LuInGaAlO6 (Cm) (+2.4% uniaxial strain along [010], other dimensions held) was studied in PET-OMAD-S (machine-learned potential), where its strain energy Es equals 3.310 meV per atom and its uniaxial stress (tension positive) equals 3.738 GPa.
MoAl5 (P6_322) (+2% uniaxial strain along [0001]) was studied in EAM (force field), where its strain energy Es equals 1.524 meV per atom and its uniaxial stress (tension positive) equals 1.406 GPa.
VCoSi (Pnma) (+1.5% biaxial strain in the (001) plane) was studied in PET-OMAD-S (machine-learned potential), where its strain energy Es equals 6.084 meV per atom and its average in-plane normal stress (+ tensile, − compressive) equals 5.455 GPa.
Tl2Ga2SbBi3 (Pm) (-1.2% biaxial strain in the (001) plane) was studied in PET-OMat-S (machine-learned potential), where its strain energy Es equals 0.702 meV per atom and its average in-plane normal stress (+ tensile, − compressive) equals -0.303 GPa.
Ge5Si3 (P3m1) (-1% uniaxial strain along [11-20]) was studied in PET-OMAD-S (machine-learned potential), where its strain energy Es equals 0.837 meV per atom and its uniaxial stress (tension positive) equals -1.223 GPa.
AgCu2Sn (Fm-3m) (+4.5% biaxial strain in the (111) plane) was studied in PET-MAD-S 1.6 (machine-learned potential), where its strain energy Es equals 36.66 meV per atom and its average in-plane normal stress (+ tensile, − compressive) equals 7.833 GPa.
Within MACE-MPA-0 (machine-learned potential), high quartz (SiO2) (-3% biaxial strain in the (10-10) plane) is found to have a strain energy Es of 16.98 meV per atom and an average in-plane normal stress (+ tensile, − compressive) of -6.497 GPa.
Al7As4Sb3 (R3m) (-0.5% biaxial strain in the (0001) plane) was studied in PET-OMAD-S (machine-learned potential), where its strain energy Es equals 0.504 meV per atom and its average in-plane normal stress (+ tensile, − compressive) equals -0.634 GPa.
CdSnF6 (R-3) (+3% biaxial strain in the (0001) plane) was studied in PET-MAD-S 1.6 (machine-learned potential) (remark: doubtful: it relaxed to a cell whose proportions differ from the given one's by over 8%), where its strain energy Es equals 1.401 meV per atom and its average in-plane normal stress (+ tensile, − compressive) equals 0.433 GPa.
BiSbSeTe2 (R3m) (+2.4% uniaxial strain along [0001]) was studied in PET-MAD-S 1.6+D3(BJ) (machine-learned potential), where its strain energy Es equals 1.078 meV per atom and its uniaxial stress (tension positive) equals 0.425 GPa.
Sr3HfTi2O9 (P4/mmm) (+2% biaxial strain in the (001) plane) was studied in DFT-PBE, where its strain energy Es equals 10.65 meV per atom and its average in-plane normal stress (+ tensile, − compressive) equals 6.463 GPa.
L10 NiCu (P4/mmm) (-2.4% biaxial strain in the (001) plane) was studied in PET-OMat-S (machine-learned potential), where its strain energy Es equals 7.565 meV per atom and its average in-plane normal stress (+ tensile, − compressive) equals -4.861 GPa.
Ru2GeSi (P21) (-3% biaxial strain in the (001) plane) was studied in SevenNet-l3i5+D3(BJ) (machine-learned potential), where its strain energy Es equals 11.97 meV per atom and its average in-plane normal stress (+ tensile, − compressive) equals -5.404 GPa.
Ga8P7As (F-43m) (+2.25% biaxial strain in the (111) plane, other dimensions held) was studied in DFT-PBE, where its strain energy Es equals 10.96 meV per atom.
Within PET-OMat-S (machine-learned potential), HfWN2 (P-6m2) (-1.5% uniaxial strain along [1-100]) is found to have a strain energy Es of 1.724 meV per atom and a uniaxial stress (tension positive) of -3.287 GPa.
Within SevenNet-0+D3(BJ) (machine-learned potential), Pb2ZrSnO6 (Cm) (+2.4% biaxial strain in the (001) plane, other dimensions held) is found to have a strain energy Es of 14.57 meV per atom and an average in-plane normal stress (+ tensile, − compressive) of 6.238 GPa.
Within MACE-MPA-0 (machine-learned potential), CoMnV2O7 (C2) (+3% uniaxial strain along [010]) is found to have a strain energy Es of 2.707 meV per atom and a uniaxial stress (tension positive) of 2.286 GPa.
Within PBE+D3(BJ), SnSb2O6 (R3) (+0.5% uniaxial strain along [11-20]) is found to have a strain energy Es of 0.032 meV per atom and a uniaxial stress (tension positive) of 0.087 GPa.
MgI2 (R-3m) (-1.5% biaxial strain in the (0001) plane) was studied in PET-OMat-S+D3(BJ) (machine-learned potential), where its strain energy Es equals 3.093 meV per atom and its average in-plane normal stress (+ tensile, − compressive) equals -1.032 GPa.
Nb3ZrO8 (Cmmm) (+2.4% biaxial strain in the (010) plane) was studied in DFT-PBEsol, where its strain energy Es equals 18.82 meV per atom and its average in-plane normal stress (+ tensile, − compressive) equals 11.84 GPa.
Within GFN1-xTB (tight binding), ScGa3O6 (R3) (+2.25% uniaxial strain along [11-20]) is found to have a strain energy Es of 2.061 meV per atom and a uniaxial stress (tension positive) of 2.894 GPa.
4H-Ag (P63/mmc) (+2.4% biaxial strain in the (0001) plane, other dimensions held) was studied in PET-OMat-S (machine-learned potential), where its strain energy Es equals 10.96 meV per atom and its average in-plane normal stress (+ tensile, − compressive) equals 3.864 GPa.
Ta3TiC4 (Pmmm) (+3% uniaxial strain along [010]) was studied in PET-MAD-S 1.6 (machine-learned potential), where its strain energy Es equals 15.60 meV per atom and its uniaxial stress (tension positive) equals 14.80 GPa.
Within MACE-MPA-0 (machine-learned potential), 2H-SiC (P6_3mc) (+2% biaxial strain in the (11-20) plane) is found to have a strain energy Es of 13.64 meV per atom and an average in-plane normal stress (+ tensile, − compressive) of 10.04 GPa.
Within GFN1-xTB (tight binding), Pb4SeTe3 (R-3m) (+1.5% uniaxial strain along [11-20]) is found to have a strain energy Es of 1.102 meV per atom and a uniaxial stress (tension positive) of 0.809 GPa.
Within rigid-ion Morse (force field), GeSi2O6 (C222) (+1% uniaxial strain along [001], other dimensions held) is found to have a strain energy Es of 0.827 meV per atom and a uniaxial stress (tension positive) of 1.779 GPa.
WMoS4 (P-6m2) (+3.6% uniaxial strain along [0001]) was studied in GFN1-xTB (tight binding), where its strain energy Es equals 4.699 meV per atom and its uniaxial stress (tension positive) equals 2.150 GPa.
Mg2Zn3O5 (Imm2) (-4.5% uniaxial strain along [100], other dimensions held) was studied in DFT-PBEsol, where its strain energy Es equals 17.31 meV per atom and its uniaxial stress (tension positive) equals -10.26 GPa.
Within MACE-MPA-0 (machine-learned potential), Li2ZrMoO4 (P-6m2) (-3% biaxial strain in the (0001) plane) is found to have a strain energy Es of 19.92 meV per atom and an average in-plane normal stress (+ tensile, − compressive) of -10.07 GPa.
Within Tersoff (force field), zinc-blende SiGe (-1.6% biaxial strain in the (001) plane) is found to have a strain energy Es of 5.332 meV per atom and an average in-plane normal stress (+ tensile, − compressive) of -2.544 GPa.
Co3Ag (Pmmm) (-3% biaxial strain in the (001) plane) was studied in EAM (force field), where its strain energy Es equals 12.97 meV per atom and its average in-plane normal stress (+ tensile, − compressive) equals -5.212 GPa.
Within DFT-PBEsol, WMoAl10 (P312) (+4.5% shear strain between [11-20] and [1-100]) (remark: doubtful) is found to have a strain energy Es of 8.632 meV per atom.